DFT results

Crystal, System, Theory, Remark, E_vac − E_CBM [eV]
ordered CrI₀.₅Br₂.₅, "2D slab, isotropic in-plane strain of +2%", DFT (PBE), doubtful, 4.66
S₅SeW₃, "2D slab, uniaxial strain εxx = +1.5%, x ∥ shortest lattice vector", DFT (PBEsol), doubtful, 3.70
Ga2TeSe, "sheet, +3% uniaxial strain along a shortest lattice vector", DFT (PBEsol), doubtful, 4.60
BiSbTe₃, 2D slab, DFT (PBEsol), -, 4.38
CdCl₄Mn, "2D slab, +2% in-plane uniaxial strain perpendicular to the shortest lattice vector, other dimensions fixed", DFT (PBEsol), -, 4.41
S₂Se₂SnZr, "2D slab, isotropic in-plane strain of +0.5%", r2SCAN meta-GGA, -, 6.20
GeSe, "2D slab, isotropic in-plane strain of +1.6%", PW91, -, 3.56
O₄PbS, 2D slab, PW91, -, 3.06
Bi₄GeSnTe₈, "2D slab, uniaxial ΔL/L0 = -1% along the in-plane direction orthogonal to a shortest lattice vector", DFT-LDA, doubtful, 4.99
As₂S₃, "2D slab, uniaxial ΔL/L0 = +1% along the in-plane direction orthogonal to a shortest lattice vector", DFT (PBEsol), -, 3.45
Sn3S2Se4, "sheet, +1.6% biaxial strain in its plane", optB88-vdW, doubtful, 5.49
HgPS₂Se, "2D slab, constrained to the HgSbSeS₂ lattice", HSE06@PBE, -, 4.05
Mo₂S₆W, 2D slab, DFT (PBE), -, 4.25
ordered ZrS₀.₅Se₁.₅, 2D slab, HSE06 hybrid DFT, -, 5.03
ordered W₀.₅Mo₀.₅Se₂, "2D slab, isotropic in-plane strain of +2%", DFT (PBEsol), -, 3.96
NbWReS6, sheet, DFT (PBEsol), -, 4.33